DFT results

In at an interstitial site in tungsten mononitride (WN) in Pm-3m, cubic was studied in DFT (r2SCAN) (remark: not checked against measurements; it pushes an atom of W off its site), where its heat of solution of In from bulk indium equals 4.40 eV.
Within rev-vdW-DF2, atomic H adsorbed on Al-terminated θ-CuAl2(001) precovered with 6.8 I per nm² (periodic surface cell of 1.46 square nanometres) (remark: the surface itself rearranges) is found to have a net atoms-in-molecules (AIM) charge of the adsorbate of -0.90 e, a Δφ on adsorption of -0.05 eV and a harmonic ν_max of the adsorbate of 1145 cm⁻¹.
Within r2SCAN+rVV10, the reaction O-H* + ZnEt2 → O-ZnEt* + C2H6 (first ligand exchange) on hydroxylated bixbyite Y2O3(111) with 3.1 bridging OH/nm² (1.94 nm² simulation cell) is found to have a R(H-C) in the transition-state geometry, new bond of 1.38 Å, a R(Zn-O) in the transition-state geometry, new bond of 2.93 Å, a transition-state interatomic distance of the O–H bond broken in the reaction of 1.30 Å, a transition-state interatomic distance of the Zn–C bond broken in the reaction of 2.18 Å and a lower bound on the TS imaginary frequency of 1235 cm⁻¹.
Within HISS, amorphous Ga2O3 containing an H_i defect (mean across sites) (remark: a learned potential made the glass; not checked against measurements) is found to have a charge transition level ε(+1/-1) below the CBM with the -1 state restricted to the hydride of 0.22 eV.
Ti on Zr's site next to interstitial O in monoclinic ZrO2 in P21/c (charge +2, atom: Zr with 8 O at 2.08 to 2.69 Å, 2.7 Å from the defect) was studied in PBEsol ΔSCF on r2SCAN geometries (remark: such values missed their lab check, which had only other elements), where its Zr 3d core-level binding energy shift from the defect-free crystal equals 0.36 eV.
Within DFT (r2SCAN), a Ga vacancy near the interface between SiO2 and GaN(1-100) (4.3 Å into the GaN from interface 2, at a site bonded to 4 N, Fermi level at the VBM of GaN, against α-Ga) (remark: one site in one model; not checked against measurements) is found to have a defect formation energy E_f for q = 0 of 7.36 eV, a defect formation energy E_f for q = -1 of 8.26 eV, a defect formation energy E_f for q = -2 of 9.64 eV and a defect formation energy E_f for q = -3 of 11.55 eV.
Within HSE06 ΔSCF on r2SCAN+rVV10 geometries, a C atom (in C5H7O2, which has no bond to the surface; bonded to H and 2 C) of reacted acetylacetone (enol) (split into C5H7O2 (with no bond to the surface) and H (on N)) on (10-10)-oriented β-Si3N4 with surface concentrations of 4.5 × 10¹⁴ NH2/cm² and 4.5 × 10¹⁴ NH/cm² (adsorbate coverage of 0.76 per nm²) (remark: its lab check passed, but had no case like this; other products may be lower) is found to have a C 1s core ionization energy (relative to the vacuum level of the surface with no adsorbate, calibrated using one experimental peak) of 288.06 eV.
Within DD-PBE0, a-SnO2 containing one V_O (EF at the CBM, referenced to ½O2) (remark: a learned potential made the glass; not checked against measurements) is found to have a std. dev. of formation energy over sites, q = +2 of 0.57 eV.
Within hybrid DFT (HSE06), Mo at a substitutional site in diamond (carbon) (charge -1, spin 1/2, about D2d symmetry, nucleus: C with 4 C at 1.52 to 1.55 Å, 3.93 Å from the atom with the most spin, mean of 4 alike) is found to have a smallest-magnitude principal value of the ¹³C hyperfine tensor of 3.31 MHz, an A(¹³C) principal value (second largest in magnitude) of 3.35 MHz, a largest-magnitude principal value of the ¹³C hyperfine tensor of 5.39 MHz and a part of the ¹³C hyperfine constant a_iso due to core-electron spin polarization of -0.40 MHz.
Zn-site W in ordered Mg0.5Zn0.5O in Pmc21, orthorhombic (ordered structure, atoms exchanged with the bulk elements) was studied in hybrid DFT (HSE06) (remark: a hybrid suits this metal reservoir poorly; not checked against measurements), where its defect formation enthalpy with the Fermi energy at midgap equals 0.67 eV, its preferred defect charge q with the electron chemical potential at mid-gap equals 3 e, its defect formation energy of the +4 charge state for EF at the valence band edge equals -6.23 eV, its defect formation energy of the +3 charge state for EF at the valence band edge equals -5.13 eV and its defect formation energy of the +2 charge state for EF at the valence band edge equals -3.12 eV.
Ge-site As adjacent to Ge-site As in argutite (germanium dioxide) (charge +1, spin 1/2, about C2v symmetry, nucleus: O with 2 As at 1.81 to 2.01 Å and 1 Ge at 1.95 Å, 2.01 Å from the atom with the most spin, mean of 2 alike) was studied in r2SCAN on HSE06 geometries (remark: this charge is never the stable one; in a test radical the isotropic part was over 25% off the all-electron value), where its isotropic hyperfine interaction with the oxygen-17 nucleus equals -120 MHz and its anisotropic ¹⁷O hyperfine coupling constant b (A∥ = a + 2b) equals -13.3 MHz.
An O atom (bonded to 1 Ga and 3 Zn; 2.99 Å from the defect) at interstitial H (charge -1; as H on metal; nearest metals Zn at 1.6 Å, Zn at 1.8 Å, Ga at 2.9 Å, Zn at 3.2 Å and Zn at 3.3 Å) in amorphous Ga-Zn-O with Ga:Zn = 1:1 was studied in DFT (r2SCAN) (remark: not checked against measurements; a learned potential made the glass; usually not the lowest form at this charge; without the cell's charged background, about 0.2 eV higher per unit of positive charge; with the core hole its sign may differ), where its O 1s BE shift (initial state only) vs. mean O BE of the defect-free film equals 0.03 eV and its initial-state O 1s core-level binding energy shift relative to the same atom in the defect-free structure equals -0.12 eV.
The band of the bend of NH bonded to Al and Si (one mode per cell) at the reacting site after the step N-H* + SiMe3(NMe2) → N-SiMe3* + HNMe2 on NH2/H-terminated AlN(10-10) (one NH2 on each surface Al, one H on each surface N) (slab model with a cell area of 0.9 nm²) was studied in rev-vdW-DF2 (remark: not checked against measurements; the product may have lower forms), where its surface-normal component of the infrared intensity per cell equals 37 km/mol.
Within TASK on r2SCAN+rVV10 geometries, a tetragonal P4mm KNbO3(001) ferroelectric capacitor with Au(001) electrodes under short-circuit boundary conditions (single-domain slab of 16 cation layers, bottom plane NbO2, top plane KO, fcc Au constrained to the slab's in-plane lattice, abrupt contacts, initially downward polarization spontaneously reversed to upward) (remark: the same calculation in HSE06 missed its lab check; sensitive to the k-mesh; a band edge is near the Fermi level in r2SCAN+rVV10, so carriers may spill into the film) is found to have an electron injection barrier at the electrode from which the polarization points away of 0.43 eV, an electron injection barrier at the electrode to which the polarization points of 1.85 eV, a hole Schottky barrier height with polarization pointing away from the interface of 2.02 eV and a hole barrier height for polarization directed toward the interface of 0.60 eV.
Mg(i) diffusion in divanadium nitride (V2N) in P-31m, trigonal was studied in DFT (r2SCAN), where its Bader charge on Mg at the saddle point equals 1.47 e, its magnetic moment of Mg at the transition state equals 0 μB, its V_rel (saddle point) equals 13.9 Å3, its d_min(Mg-N) at the TS equals 2.10 Å and its d_min(Mg-V) at the TS equals 2.17 Å.
the formation of Al(CH3CH)(C2H5)2 and HCl from Al(C2H5)3 and a free Cl atom via gas-phase abstraction was studied in r2SCAN-D4//ωB97X-D3(BJ), where its ΔH of reaction at 298 K equals -61.4 kJ mol⁻¹.
Within transition-state theory on rev-vdW-DF2 on r2SCAN+rVV10 geometries, one O atom on suspended 1H-WSe2 monolayer with a closest-spaced top–bottom pair of Se vacancies (remark: not checked against measurements; bonds of the sheet break open; only between two bound sites, not for getting free; assumes that the spin changes freely; leaving the opening costs more; rough, by a factor of ten or more; no tunnelling) is found to have a log₁₀ of the rate in s⁻¹ of crossing the membrane's permeation barrier from the landing site (T = 25 °C) of -16.1 and a log₁₀ of the rate in s⁻¹ of crossing the membrane's permeation barrier from the landing site (T = 400 °C) of 0.2.
Within ωB97M-V//r2SCAN+rVV10, the reaction Al(PEt3)* + 3 F* → Al vacancy + AlF3(PEt3)(g) at a top Al atom (originally bonded to 3 F and 3 O) on fluorinated α-Al2O3(0001), with 10.2 F per nm² (in a rebuilt form of the surface, 1.37 nm² cell) (remark: not checked against measurements; the surface has many rebuilt forms, and lower ones may exist) is found to have an energy change on desorption of the etch product of 5.28 eV.
N-site O adjacent to a N-site vacancy in wurtzite gallium nitride (M_tot = 1 μ_B at q = +1, M_tot = 0 μ_B at q = 0) was studied in HSE06 + one-dimensional multiphonon theory (remark: such values missed their lab check badly, and real capture can be far faster), where its electron capture cross-section σn at 300 K via direct multiphonon emission, defect charge q = +1 before capture equals 2e-14 cm², its electron capture cross-section σn at 150 K via direct multiphonon emission, defect charge q = +1 before capture equals 4.7e-14 cm², its electron capture cross-section σn at 450 K via direct multiphonon emission, defect charge q = +1 before capture equals 1.1e-14 cm², its electron capture coefficient Cn at 300 K by direct multiphonon capture, initial charge state +1 equals 5.1e-07 cm³/s and its thermal activation energy of σn near 300 K, electron capture at q = +1 equals -0.03 eV.
the reaction Ni(iPr-dad)2(g) + 5 CH3OH(g) → Ni(s) + 4 HCN(g) + 5 CO(g) + 12 CH4(g) (iPr-dad: 1,4-diisopropyl-1,4-diazabutadiene) was studied in RPBE//rev-vdW-DF2 (remark: this method missed its lab check, putting depositions too far uphill), where its ΔE_rxn (electronic) equals 0.46 eV, its ΔrG at 200 °C, pi = 1 bar for every gas equals -11.73 eV, its ΔrG at 300 °C, pi = 1 bar for every gas equals -13.95 eV and its ΔrG at 400 °C, pi = 1 bar for every gas equals -16.15 eV.
gaseous BMe2(dmae) (name: (2-dimethylaminoethoxy)dimethylborane) was studied in r2SCAN-D4//ωB97X-D3(BJ) (remark: not checked against measurements), where its VIE equals 8.12 eV and its adiabatic ionisation potential (AIP) for forming the cation as weakly bound fragments equals 7.47 eV.
Within HSE06 ΔSCF on r2SCAN geometries, Ga-site Re in CuAu-type In0.5Ga0.5As (In and Ga in alternate (001) planes (the real alloy is mostly random), charge 0, atom: Ga with 4 As at 2.48 to 2.51 Å, 4.1 Å from the defect) (remark: such values missed their lab check, which had only other elements; one k-point can split like atoms by about 0.3 eV) is found to have a Ga 2p core-level binding energy shift from the defect-free crystal of -0.12 eV.
Within rev-vdW-DF2, the reaction HfHCp(NH)Cl* → HfCp(NH)Cl* + H* on Hf/N-terminated HfN(100) is found to have a r(Hf···H) of the scissile bond in the transition structure of 3.56 Å, a magnitude of the TS imaginary frequency with the slab atoms held fixed of 177 cm⁻¹, a q_Bader(ads) at the TS of -1.12 e and a ZPE difference between transition state and initial state of -0.08 eV.
N_O with an additional H near the a-SiO2/a-InGaZnO4 interface, model 2 (distance from interface 1 into the amorphous InGaZnO4: 6.4 Å) was studied in TASK (remark: one site in one model; one charge is only metastable; the glass itself may hold the carrier; its depth differs with its charge; the same calculation in HSE06 missed its lab check), where its +1/0 CTL referenced to the VBM of amorphous InGaZnO4 equals -0.12 eV.